Computed values

[band alignment (HSE06, as a correction to r2SCAN+rVV10)] ErInO3(11-20) (space group P63cm) (remark: 4f levels left out): limiting barrier from silicon by HSE06 = 1.18 eV, barrier for holes from silicon by HSE06 at the most stable face = 1.18 eV, barrier for electrons from silicon by HSE06 at the most stable face = 1.20 eV